formula; theory; remark; barrier to pass through the sheet from where it lands [eV]
Ag adatom on a free-standing 1H-MoSe2 monolayer with a V_Se2 column vacancy (top and bottom Se of the same column missing); rev-vdW-DF2 on r2SCAN+rVV10 geometries; not checked against measurements; 2.75